Simulation summary

We ran PBE on the (11-20) surface of InAl2N3 (P3m1) (8.1 Å film) and found that its EA is 4.10 eV.
When the (0001) hexagonal Na$_{3}$Bi surface (No. 194) (19.3 Å film) is calculated with PBEsol, the EA is 2.81 eV.
We ran PBEsol on the (110) surface of 3C-SiC (F-43m) (6.2 Å film, hydrogen-capped) and found that its EA is 2.82 eV.
When the (100) GaAl$_{2}$P$_{2}$N surface (No. 44) (3.6 Å film) is calculated with PBE0@PBE, the EA is 3.43 eV.
When the (100) InGa$_{2}$PAs$_{2}$ surface (No. 119) (8.1 Å film) is calculated with HSE06@PBE, the EA is 3.74 eV.
We ran PW91 on the (110) surface of Li2O (Fm-3m) (4.9 Å film) and found that its EA is 1.75 eV.
We ran PBE+D3 on a two-dimensional crystal of GaTe and found that its EA is 3.87 eV.
When the (001) surface of NaScSi2O6 (C2/c) (7.7 Å film) is calculated with LDA, the EA is 4.18 eV.